Relaxed structures from a DFT study of atomic Cl adsorbed on Si-terminated Mo3Si(110) precovered with 17.7 F per nm²

They can include metastable forms and reference structures, such as a clean host or a free molecule. Learned potentials proposed many of the starting structures, and made any amorphous part.

A slab (ClF24Mo48Si24), relaxed in rev-vdW-DF2 with the first 32 atoms held:
97
Lattice="11.9807 0 0 -3.9936 11.2955 0 0 0 22.5" pbc="T T F"
Si 5.99 0 6
Si 9.984 1.412 6
Si 1.997 2.824 6
Si 5.99 4.236 6
Si -1.997 5.648 6
Si 1.997 7.06 6
Si 5.99 8.472 6
Si -1.997 9.884 6
Mo 0.499 0.706 6.865
Mo 3.494 0.706 6.865
Mo -0.499 3.53 6.865
Mo 8.486 3.53 6.865
Mo 4.493 6.354 6.865
Mo 7.488 6.354 6.865
Mo 0.499 9.178 6.865
Mo 3.494 9.178 6.865
Mo 7.987 0.706 7.729
Mo 5.99 2.118 7.729
Mo 3.994 3.53 7.729
Mo 1.997 4.942 7.729
Mo 0 6.354 7.729
Mo -1.997 7.766 7.729
Mo 7.987 9.178 7.729
Mo 5.99 10.589 7.729
Mo 1.498 2.118 8.594
Mo 10.483 2.118 8.594
Mo 6.489 4.942 8.594
Mo 9.485 4.942 8.594
Mo 2.496 7.766 8.594
Mo 5.491 7.766 8.594
Mo -1.498 10.589 8.594
Mo 1.498 10.589 8.594
Si 4.001 1.437 9.42
Si 7.946 2.808 9.444
Si 0.027 4.23 9.407
Si 3.982 5.616 9.407
Si 7.981 7.076 9.416
Si -0.012 8.454 9.386
Si 3.991 9.909 9.426
Si 0.005 0.015 9.452
Mo 6.526 0.719 10.425
Mo 9.456 0.654 10.38
Mo 5.471 3.476 10.398
Mo 2.545 3.583 10.398
Mo 1.448 6.279 10.372
Mo -1.465 6.433 10.383
Mo -2.554 9.138 10.386
Mo 6.527 9.24 10.36
Mo 9.973 3.562 10.977
Mo 3.963 7.758 11.009
Mo 0.055 10.563 10.997
Mo 8.078 5.002 11.112
Mo 5.967 6.33 11.123
Mo 1.975 9.091 11.081
Mo 2.046 0.64 11.168
Mo -0.003 2.102 11.201
Mo 0.321 4.789 11.943
Mo -0.428 8.013 11.939
Mo 4.443 1.96 11.982
Mo 7.445 2.236 12.049
Mo 3.564 5.183 11.976
Mo 8.337 7.67 11.974
Mo 4.506 10.438 12.044
Mo 7.53 10.728 12.028
Si 5.659 8.22 12.882
Si 1.644 2.554 13.123
Si 10.69 1.965 13.281
Si 6.128 5.214 13.345
Si 9.358 5.354 13.329
Si 2.045 7.815 13.4
Si -1.755 10.749 13.437
F 9.1 2.469 13.463
F 3.251 2.968 13.559
F -0.96 5.338 13.643
F 2.494 6.2 13.609
F -1.416 9.089 13.583
F 6.574 3.646 13.696
F 7.2 8.518 13.651
F 1.164 4.064 13.812
F 9.233 6.96 13.869
F 0.429 7.453 13.851
F 1.045 10.274 13.898
F 4.913 1.293 14.034
F 4.584 5 13.968
F 3.345 10.402 13.995
F -3.327 10.517 13.969
Cl 5.985 11.197 14.027
F 7.158 1.344 14.071
F 4.974 7.924 14.324
Si 6.07 0.12 14.437
F 1.402 1.732 14.491
F 6.768 5.955 14.614
F 11.068 2.491 14.746
F 8.971 4.63 14.699
F -1.096 11.127 14.842
F 2.465 8.274 14.869
F 6.058 0.092 16.006

A slab (ClF24Mo48Si24), relaxed in rev-vdW-DF2 with the first 32 atoms held:
97
Lattice="11.9807 0 0 -3.9936 11.2955 0 0 0 22.5" pbc="T T F"
Si 5.99 0 6
Si 9.984 1.412 6
Si 1.997 2.824 6
Si 5.99 4.236 6
Si -1.997 5.648 6
Si 1.997 7.06 6
Si 5.99 8.472 6
Si -1.997 9.884 6
Mo 0.499 0.706 6.865
Mo 3.494 0.706 6.865
Mo -0.499 3.53 6.865
Mo 8.486 3.53 6.865
Mo 4.493 6.354 6.865
Mo 7.488 6.354 6.865
Mo 0.499 9.178 6.865
Mo 3.494 9.178 6.865
Mo 7.987 0.706 7.729
Mo 5.99 2.118 7.729
Mo 3.994 3.53 7.729
Mo 1.997 4.942 7.729
Mo 0 6.354 7.729
Mo -1.997 7.766 7.729
Mo 7.987 9.178 7.729
Mo 5.99 10.589 7.729
Mo 1.498 2.118 8.594
Mo 10.483 2.118 8.594
Mo 6.489 4.942 8.594
Mo 9.485 4.942 8.594
Mo 2.496 7.766 8.594
Mo 5.491 7.766 8.594
Mo -1.498 10.589 8.594
Mo 1.498 10.589 8.594
Si 3.991 1.424 9.438
Si 7.992 2.802 9.411
Si 0.006 4.231 9.449
Si 3.959 5.637 9.446
Si 7.997 7.07 9.382
Si -0.006 8.453 9.41
Si 4.01 9.893 9.415
Si 7.962 11.283 9.403
Mo 9.425 0.664 10.395
Mo 6.509 0.762 10.379
Mo 5.436 3.47 10.36
Mo 2.531 3.568 10.44
Mo 1.46 6.277 10.414
Mo -1.43 6.402 10.399
Mo -2.526 9.11 10.366
Mo 6.527 9.245 10.386
Mo 1.996 0.636 11.037
Mo 7.969 4.909 10.969
Mo 5.974 6.304 10.999
Mo 2.022 9.151 11.017
Mo -0.004 2.103 11.105
Mo 0.005 10.565 11.13
Mo 9.969 3.56 11.167
Mo 4.049 7.747 11.174
Mo 8.352 7.598 11.879
Mo 4.38 2.026 11.999
Mo 7.528 2.27 11.967
Mo 0.387 4.794 12.04
Mo -0.336 7.922 11.967
Mo 4.309 10.448 11.967
Mo 7.633 10.766 11.955
Mo 3.71 5.011 12.122
F 7.022 5.621 12.756
Si 2.362 7.302 13.037
Si -1.69 10.237 13.145
Si 10.228 1.874 13.169
Si 1.278 2.145 13.301
Si 9.657 4.959 13.336
Si 1.367 10.758 13.312
Si 5.347 8.1 13.374
F 2.913 2.269 13.645
F 9.214 6.586 13.612
F 7.024 8.116 13.583
F 10.647 0.303 13.71
F 8.63 1.571 13.727
F 0.764 7.113 13.67
F -3.302 9.977 13.701
F 3.012 10.945 13.668
F 6.637 3.076 13.773
F -1.305 8.67 13.76
F 5.073 1.023 13.869
F 0.993 3.693 13.866
F 5.144 9.689 13.877
F -0.819 5.257 13.966
Si 5.329 4.112 14.126
F 2.784 8.282 14.263
Cl 2.887 5.509 14.416
F 10.662 2.623 14.527
F -1.239 11.025 14.464
F 0.865 1.339 14.614
F 8.824 4.399 14.573
F 0.99 9.933 14.622
F 5.071 7.393 14.768
F 6.1 5.157 15.042
F 4.605 3.226 15.247

A slab (F24Mo48Si24), relaxed in rev-vdW-DF2 with the first 32 atoms held:
96
Lattice="11.9807 0 0 -3.9936 11.2955 0 0 0 22.5" pbc="T T F"
Si 5.99 0 6
Si 9.984 1.412 6
Si 1.997 2.824 6
Si 5.99 4.236 6
Si -1.997 5.648 6
Si 1.997 7.06 6
Si 5.99 8.472 6
Si -1.997 9.884 6
Mo 0.499 0.706 6.865
Mo 3.494 0.706 6.865
Mo -0.499 3.53 6.865
Mo 8.486 3.53 6.865
Mo 4.493 6.354 6.865
Mo 7.488 6.354 6.865
Mo 0.499 9.178 6.865
Mo 3.494 9.178 6.865
Mo 7.987 0.706 7.729
Mo 5.99 2.118 7.729
Mo 3.994 3.53 7.729
Mo 1.997 4.942 7.729
Mo 0 6.354 7.729
Mo -1.997 7.766 7.729
Mo 7.987 9.178 7.729
Mo 5.99 10.589 7.729
Mo 1.498 2.118 8.594
Mo 10.483 2.118 8.594
Mo 6.489 4.942 8.594
Mo 9.485 4.942 8.594
Mo 2.496 7.766 8.594
Mo 5.491 7.766 8.594
Mo -1.498 10.589 8.594
Mo 1.498 10.589 8.594
Si 4.009 1.441 9.428
Si 7.948 2.816 9.446
Si 0.017 4.233 9.403
Si 3.986 5.613 9.406
Si 7.986 7.072 9.419
Si -0.01 8.45 9.396
Si 3.979 9.907 9.443
Si 7.983 11.287 9.404
Mo 9.471 0.663 10.337
Mo 6.522 9.226 10.341
Mo 6.521 0.733 10.447
Mo 5.473 3.471 10.414
Mo 2.556 3.58 10.394
Mo 1.446 6.273 10.376
Mo -1.466 6.41 10.406
Mo -2.528 9.105 10.39
Mo 10.003 3.507 11.006
Mo 3.962 7.745 11.015
Mo 0.049 10.576 11.012
Mo 2.042 0.638 11.113
Mo 0.03 2.088 11.105
Mo 8.08 4.986 11.117
Mo 5.981 6.34 11.135
Mo 1.961 9.078 11.106
Mo 0.308 4.761 11.941
Mo 4.477 1.954 12.027
Mo 3.554 5.173 11.965
Mo 8.343 7.661 11.986
Mo -0.415 8.002 11.961
Mo 4.492 10.499 11.995
Mo 7.599 10.716 11.956
Mo 7.518 2.227 12.071
Si 5.725 8.377 12.866
Si 10.039 0.91 13.168
Si 1.362 2.535 13.233
F 9.598 2.564 13.309
Si 6.039 5.187 13.338
Si 9.299 5.286 13.372
Si 2.045 7.864 13.431
Si -1.832 10.732 13.351
F 2.994 2.559 13.643
F 6.633 3.66 13.649
F 2.615 6.291 13.633
F -1.026 5.165 13.662
F 7.246 8.448 13.704
F -1.376 9.136 13.656
F 1.224 4.154 13.819
F 4.499 4.741 13.913
F 9.263 6.907 13.868
F 0.44 7.383 13.857
F -3.398 10.501 13.942
F 5.127 1.456 14.07
F 7.391 1.475 14.131
F 1.172 10.443 14.058
F 3.515 10.518 14.057
F 4.943 8.038 14.25
Si 6.26 0.255 14.514
F 0.74 1.883 14.56
F 2.786 0.08 14.674
F 8.859 4.6 14.744
F 6.566 5.929 14.653
F 10.138 0.698 14.761
F 2.424 8.364 14.895
F 6.275 0.294 16.082
